{"compound": "Pt monomer on Ni(100)", "method": "RPBE", "nearest-neighbor Ni distance at the lowest-energy site [Å]": 2.47, "Δz from the clean surface's topmost atom, at the most stable binding site [Å]": 1.72, "q_Bader at the most stable adsorption site [e]": -0.46, "absolute value of the Hirshfeld-projected spin moment on the adatom, most stable site [μB]": 0.43}